First-principles data

Be2Cd3Se4Te (R3m), uniaxial strain ∥ [0001]: +1% by HSE → volume 25 Å³ per atom